Calculated properties

Q: What does SevenNet-l3i5 (machine-learned potential) give for ZrTiSiGe (space group Pm) (+0.8% uniaxial strain along [010])?
A: The energy difference ΔE with respect to the unstrained lattice is 0.382 meV/atom and the uniaxial stress (tension positive) is 0.885 GPa.

Q: What does MACE-MPA-0 (machine-learned potential) give for sodium tantalum niobium oxide (Na2TaNbO6) (space group R3) (+2% biaxial strain in the (0001) plane, other dimensions held)?
A: The energy difference ΔE with respect to the unstrained lattice is 7.703 meV/atom and the average of the two in-plane principal stresses (tension taken as positive) is 4.608 GPa.

Task: estimate the SevenNet-0 (machine-learned potential) result for Ba3HfZr2O9 (space group Cmmm) (+2.4% shear strain between [100] and [001]).
Answer: energy difference ΔE with respect to the unstrained lattice 2.292 meV/atom and shear stress 2.013 GPa

Q: What does PET-OMat-S (machine-learned potential) give for MnFeNi6 intermetallic (space group P4/mmm) (+1.5% biaxial strain in the (100) plane)?
A: The energy difference ΔE with respect to the unstrained lattice is 3.349 meV/atom and the average of the two in-plane principal stresses (tension taken as positive) is 3.106 GPa.

Task: estimate the r2SCAN+rVV10 result for InGaZnO4 (indium gallium zinc oxide) (space group R3m) (+1.6% biaxial strain in the (0001) plane).
Answer: energy difference ΔE with respect to the unstrained lattice 5.165 meV/atom and average of the two in-plane principal stresses (tension taken as positive) 4.327 GPa

Q: What does rigid-ion Morse (force field) give for ScAlO3 (space group R3) (-1.5% biaxial strain in the (0001) plane)?
A: The energy difference ΔE with respect to the unstrained lattice is 6.561 meV/atom and the average of the two in-plane principal stresses (tension taken as positive) is -7.048 GPa.

Q: What does rigid-ion Morse (force field) give for ordered Mg0.125Zn0.875O (space group C2/m) (-1% biaxial strain in the (001) plane)?
A: The energy difference ΔE with respect to the unstrained lattice is 2.165 meV/atom and the average of the two in-plane principal stresses (tension taken as positive) is -3.900 GPa.

Task: estimate the GFN1-xTB (tight binding) result for hexagonal boron nitride (-1% uniaxial strain along [1-100]).
Answer: energy difference ΔE with respect to the unstrained lattice 2.244 meV/atom and uniaxial stress (tension positive) -7.873 GPa

Task: estimate the GFN1-xTB (tight binding) result for titanium niobium nitride (Ti3NbN4) (space group P4/mmm) (+2.4% uniaxial strain along [110], other dimensions held).
Answer: energy difference ΔE with respect to the unstrained lattice 6.793 meV/atom and uniaxial stress (tension positive) 9.045 GPa

Task: estimate the PBE result for Ti2TaNbRu4 intermetallic (space group P4/mmm) (+0.8% biaxial strain in the (001) plane) (remark: doubtful).
Answer: energy difference ΔE with respect to the unstrained lattice 1.834 meV/atom

Q: What does PBE+D3(BJ) give for In3AlP2As2 (space group Pmm2) (+3% biaxial strain in the (001) plane)?
A: The energy difference ΔE with respect to the unstrained lattice is 11.60 meV/atom and the average of the two in-plane principal stresses (tension taken as positive) is 2.384 GPa.

Task: estimate the MACE-MPA-0 (machine-learned potential) result for zirconium vanadium nitride (ZrV4N5) (space group Immm) (+2.4% uniaxial strain along [100]).
Answer: energy difference ΔE with respect to the unstrained lattice 3.707 meV/atom and uniaxial stress (tension positive) 5.245 GPa

Task: estimate the PBEsol result for MnFeTi4O8 (space group F-43m) (+2% biaxial strain in the (001) plane, other dimensions held) (remark: doubtful).
Answer: energy difference ΔE with respect to the unstrained lattice 9.646 meV/atom

Q: What does LDA give for Pb2ZrTiO6 (lead zirconate titanate 50/50) (space group Pmm2) (+1.12% shear strain between [100] and [001])?
A: The energy difference ΔE with respect to the unstrained lattice is -0.576 meV/atom and the shear stress is -0.385 GPa.

Q: What does PBEsol give for Y6NiI10 (space group P-1) (+1.5% uniaxial strain along [001], other dimensions held)?
A: The energy difference ΔE with respect to the unstrained lattice is 1.056 meV/atom and the uniaxial stress (tension positive) is 0.638 GPa.

Q: What does PBE+D3(BJ) give for WMoS3Te (space group P3m1) (+1.6% biaxial strain in the (0001) plane, other dimensions held)?
A: The energy difference ΔE with respect to the unstrained lattice is 7.276 meV/atom and the average of the two in-plane principal stresses (tension taken as positive) is 3.893 GPa.

Q: What does PET-OMAD-S (machine-learned potential) give for SiC (carborundum) (space group P3m1) (+1.5% biaxial strain in the (10-10) plane)?
A: The energy difference ΔE with respect to the unstrained lattice is 7.261 meV/atom and the average of the two in-plane principal stresses (tension taken as positive) is 7.388 GPa.

Q: What does PBE+D3(BJ) give for zinc-blende indium monoarsenide (space group F-43m) (-1% biaxial strain in the (001) plane)?
A: The energy difference ΔE with respect to the unstrained lattice is 1.212 meV/atom and the average of the two in-plane principal stresses (tension taken as positive) is -0.705 GPa.

Q: What does PET-MAD-S 1.6 (machine-learned potential) give for a 2D sheet of HfZrO3Te (-1% uniaxial strain along a shortest lattice vector)?
A: The energy difference ΔE with respect to the unstrained lattice is 1.001 meV/atom and the in-plane uniaxial stress (+ tensile, − compressive) is -1.332 N/m.

Q: What does PBE give for TiSi2C3 (space group I-4m2) (-2% biaxial strain in the (001) plane)?
A: The energy difference ΔE with respect to the unstrained lattice is 9.959 meV/atom and the average of the two in-plane principal stresses (tension taken as positive) is -7.180 GPa.

Q: What does r2SCAN give for AgAuCuSn intermetallic (space group P3m1) (-3% biaxial strain in the (0001) plane) (remark: doubtful)?
A: The energy difference ΔE with respect to the unstrained lattice is 12.87 meV/atom.

Q: What does r2SCAN give for Ni3Au2Cd3 intermetallic (space group Pmmm) (+0.8% biaxial strain in the (001) plane)?
A: The energy difference ΔE with respect to the unstrained lattice is 0.901 meV/atom and the average of the two in-plane principal stresses (tension taken as positive) is 1.187 GPa.

Q: What does rigid-ion Morse (force field) give for strontium calcium titanium oxide (SrCaTi2O6) (space group I-42m) (-1.6% biaxial strain in the (001) plane)?
A: The energy difference ΔE with respect to the unstrained lattice is 4.952 meV/atom and the average of the two in-plane principal stresses (tension taken as positive) is -4.286 GPa.

Task: estimate the PBEsol result for Ag3In2Sn intermetallic (space group P4/mmm) (+2.25% uniaxial strain along [100]) (remark: doubtful).
Answer: energy difference ΔE with respect to the unstrained lattice 1.340 meV/atom

Q: What does r2SCAN give for InAlPSb (space group Pmm2) (+1.5% biaxial strain in the (010) plane)?
A: The energy difference ΔE with respect to the unstrained lattice is 4.680 meV/atom and the average of the two in-plane principal stresses (tension taken as positive) is 1.818 GPa.

Task: estimate the PET-MAD-S 1.6+D3(BJ) (machine-learned potential) result for CsPbI3 (caesium lead triiodide) (space group P4/mbm) (+2% biaxial strain in the (001) plane).
Answer: energy difference ΔE with respect to the unstrained lattice 3.772 meV/atom and average of the two in-plane principal stresses (tension taken as positive) 0.598 GPa

Q: What does AM05 give for Al2NP (space group P3m1) (+1% biaxial strain in the (0001) plane)?
A: The energy difference ΔE with respect to the unstrained lattice is 2.074 meV/atom and the average of the two in-plane principal stresses (tension taken as positive) is 2.243 GPa.

Task: estimate the PET-MAD-S 1.6 (machine-learned potential) result for ordered Mg0.2Zn0.8O (space group Imm2) (+2.4% uniaxial strain along [010], other dimensions held).
Answer: energy difference ΔE with respect to the unstrained lattice 4.610 meV/atom and uniaxial stress (tension positive) 5.119 GPa

Task: estimate the LDA result for MgPb3O4 (space group I4mm) (+2.25% biaxial strain in the (001) plane, other dimensions held).
Answer: energy difference ΔE with respect to the unstrained lattice 9.501 meV/atom and average of the two in-plane principal stresses (tension taken as positive) 3.512 GPa

Task: estimate the PBE+D3(BJ) result for CdSn5O6 (space group Cm) (-1.5% uniaxial strain along [100]).
Answer: energy difference ΔE with respect to the unstrained lattice 1.115 meV/atom and uniaxial stress (tension positive) -1.287 GPa

Q: What does GFN1-xTB (tight binding) give for ordered Ga0.25Al0.75As (space group Amm2) (-2.4% biaxial strain in the (100) plane)?
A: The energy difference ΔE with respect to the unstrained lattice is 9.374 meV/atom and the average of the two in-plane principal stresses (tension taken as positive) is -2.804 GPa.

Task: estimate the PBE result for CuZn4 (space group C2/m) (+3% uniaxial strain along [100]) (remark: doubtful).
Answer: energy difference ΔE with respect to the unstrained lattice 4.816 meV/atom